Q: What does PBE+U give for Bi5FeTi3O15 (space group Cm)?
A: The lattice constant a is 5.709 angstrom, the b is 5.545 angstrom, the length of lattice vector c is 20.85 angstrom and the β (conventional cell) is 97.20 degrees.